- triclinic ordered SrZr<sub>0.5</sub>Ti<sub>0.5</sub>B<sub>2</sub>O<sub>6</sub> (space group P-1, triclinic): r²SCAN density 3.89 g/cm³, cohesive energy 6.75 eV/atom
- Mg2ZnN2 (space group I4/mmm): GGA-PBEsol density 2.96 g/cm³, energy above competing phases 10 meV/atom
- CuPt-ordered In<sub>0.5</sub>Ga<sub>0.5</sub>P: r²SCAN density 4.45 g/cm³, energy above competing phases 42 meV/atom, cohesive energy 3.41 eV/atom
- InGa3S4 (space group P21/m): r2SCAN+rVV10 density 4.16 g/cm³, energy above competing phases 21 meV/atom, cohesive energy 3.74 eV/atom
- rutile-type ZrO<sub>2</sub> (space group P4<sub>2</sub>/mnm, tetragonal): GGA-PBEsol density 5.37 g/cm³, energy above competing phases 76 meV/atom; vs expt.: ZrO2 (baddeleyite, P21/c): density 5.82 g/cm³ (measured specific gravity, natural mineral)
- rhombohedral HfTaCP (space group R3m, rhombohedral): r²SCAN density 11.80 g/cm³, energy above competing phases 10 meV/atom, cohesive energy 7.41 eV/atom
- Cu2HgSiTe2S2 (space group C2): r²SCAN density 6.02 g/cm³, energy above competing phases 77 meV/atom, cohesive energy 3.20 eV/atom
- trigonal Li<sub>2</sub>LuYFe<sub>2</sub>H<sub>12</sub> (space group P3m1, trigonal): r²SCAN density 4.65 g/cm³, energy above competing phases 38 meV/atom, cohesive energy 3.21 eV/atom
- tetragonal Hg<sub>9</sub>Po<sub>4</sub>Se<sub>5</sub> (space group I-4m2, tetragonal): r2SCAN+rVV10 density 8.54 g/cm³, energy above competing phases 43 meV/atom, cohesive energy 1.78 eV/atom, states at Fermi level 0.01 per eV per atom
- orthorhombic Al<sub>2</sub>CTe (space group Pna2<sub>1</sub>, orthorhombic): r²SCAN density 4.30 g/cm³, energy above competing phases 68 meV/atom, cohesive energy 4.56 eV/atom
- monoclinic ordered In<sub>2</sub>Te<sub>3.5</sub>Se<sub>1.5</sub> (space group Pm, monoclinic): r2SCAN+rVV10 density 5.85 g/cm³, energy above competing phases 27 meV/atom, cohesive energy 2.96 eV/atom
- orthorhombic RhIr<sub>2</sub> (space group Pnma, orthorhombic): HSE06 density 19.54 g/cm³, energy above competing phases 8 meV/atom
- monoclinic NdTiNbO<sub>6</sub> (space group P2<sub>1</sub>/c, monoclinic): r2SCANh density 5.70 g/cm³, energy above competing phases 10 meV/atom
- tetragonal BiSb (space group I4mm, tetragonal): r2SCAN+rVV10 density 8.42 g/cm³, energy above competing phases 20 meV/atom, cohesive energy 2.67 eV/atom, states at Fermi level 0.06 per eV per atom; vs expt.: BiSb (R-3m): density 8.392 g/cm³ (284.15 K, specific gravity of Bi-Sb alloy)
- trigonal CaGeSi<sub>4</sub> (space group P-3m1, trigonal): r²SCAN density 2.93 g/cm³, energy above competing phases 40 meV/atom, cohesive energy 4.32 eV/atom, states at Fermi level 0.06 per eV per atom
- TlLaO3 (space group Pnma): r²SCAN density 8.55 g/cm³, energy above competing phases 42 meV/atom, cohesive energy 5.12 eV/atom
- rhombohedral Y<sub>3</sub>InTe<sub>6</sub> (space group R3, rhombohedral): r²SCAN density 5.41 g/cm³, energy above competing phases 92 meV/atom, cohesive energy 4.13 eV/atom
- CaSiTeO6 (space group P6322): r²SCAN density 4.52 g/cm³, energy above competing phases 16 meV/atom, cohesive energy 5.20 eV/atom
- Y5C18P4 (space group P-3m1): r2SCAN+rVV10 density 3.57 g/cm³, energy above competing phases 36 meV/atom, cohesive energy 7.05 eV/atom, states at Fermi level 0.12 per eV per atom
- monoclinic SbBrF<sub>2</sub> (space group P2<sub>1</sub>, monoclinic): r2SCAN+D4 density 4.23 g/cm³, energy above competing phases 31 meV/atom
- monoclinic LaYIn<sub>2</sub>Bi<sub>2</sub>Sb<sub>2</sub> (space group Pm, monoclinic): r2SCAN+rVV10 density 7.93 g/cm³, cohesive energy 3.77 eV/atom, states at Fermi level 0.242 per eV per atom
- monoclinic CsBi(CO<sub>3</sub>)<sub>2</sub> (space group C2/c, monoclinic): rev-vdW-DF2 density 4.92 g/cm³, energy above competing phases 16 meV/atom
- trigonal KNb<sub>6</sub>S<sub>8</sub> (space group P-3, trigonal): r²SCAN density 5.12 g/cm³, energy above competing phases -62 meV/atom, cohesive energy 5.54 eV/atom, states at Fermi level 0.14 per eV per atom
- hexagonal W<sub>2</sub>PN (space group P-6m2, hexagonal): r²SCAN density 14.06 g/cm³, energy above competing phases 275 meV/atom, cohesive energy 6.21 eV/atom, states at Fermi level 0.53 per eV per atom